{"formula": "(110)-oriented silicon in which every top surface atom carries one H atom", "case": "etch step (*Si)(*SiH)2SiH + H(g) → (*SiH)2SiH2 + *Si• (H• breaking the Si-Si back bond), 1.25 nm² slab model", "xc": "r²SCAN+rVV10", "length of the newly formed Si–H bond in the product [Å]": 1.49}